compound	space group	theory	remark	energy of mixing from InScO3 and AlScO3 in the R32 structure [meV/atom]
rhombohedral ordered Al0.5In0.5ScO3	No. 146	HSEsol	doubtful: it includes the strain energy of another functional's geometry	-7.146